According to r2SCAN+D4, a (0001) film of Ga (about 12 Å thick, with In for the outermost Ga) has an E_vac − EF of 4.3 eV.
According to DFT-LDA, TiSnS₂Se₂ [#6] (remark: doubtful: it includes the strain energy of another functional's geometry) has an E_f of -0.8 eV atom⁻¹.